Computed values

Formula  Symmetry  Case  Method  Result
rock-salt ZrN  Fm-3m  Ru substituting for Zr, 12.5% Ru  mBEEF  D(E) averaged from about 0.4 eV below to about 0.4 eV above E_F 0.335 states/eV per atom
PtVMoSe6  Cm  sheet, 2 layers  HSE06  theoretical band-gap energy 0.0 eV
V3B2  P4/mbm  Br substituting for B, 1 in 12  r2SCAN  cell parameter a 5.765 Å; lattice constant c 3.055 Å; average distance from the dopant site to its nearest neighbor 2.207 Å; change in average atomic volume 3.966 %
SrTl2O2  R-3m, No. 166  freestanding sheet, 3 monolayers  vdW-DF3-opt2  EA 3.4 eV
Zn3Al2Zr3N8  Cm, No. 8  substitutional C impurity at the N site (C_N) (site 5 of 6), 1 out of 16  PET-OMat-S (machine-learned potential)  ΔE_sub 3.5 eV
Cs2Cd2SPo2  C2/m  (010) surface, 11.8 Å film  BLYP  ionization potential (IP) 3.9 eV
(010)-oriented Ga3Al2P4Sb surface  Cm, No. 8  thickness t = 7.9 Å  MS1  EA 4.0 eV
Y8CP3S4  R-3m  B substituting for S (site 1 of 2), 1 in 8  r2SCAN  D(E) averaged from about 0.4 eV below to about 0.4 eV above E_F 0.212 states/eV per atom